DFT results

Fe₁₃Ti₇O₃₀ [P1] by r2SCAN → volume per atom 10.2 Å³/atom
Ta₃BeB₃ [Cmcm] by r2SCAN → volume per atom 10.8 Å³/atom